First-principles data

| formula | symmetry | method | shear modulus μ [GPa] | tensile modulus [GPa] |
|---|---|---|---|---|
| orthorhombic As1 B1 O12 Si1 Ta2 Tl2 | P212121, No. 19 | r2SCAN meta-GGA | 63 | 161 |